Computed values

Compound & Case & Method & Remark & C 1s core-level binding energy (CLBE, from the surface's pre-adsorption vacuum level, aligned to one measured peak) [eV] \\
\hline
pristine AlN(10-10) & C atom (bonded to 3 H and N; C-N 1.50 Å; one of 4 alike) of intact adsorbed SiH(NMe2)3, surface coverage 1.08 nm⁻² & r2SCAN ΔSCF on r2SCAN+rVV10 geometries & its lab check passed, but had no case like this; at best metastable, as a reacted form is lower & 291.41 \\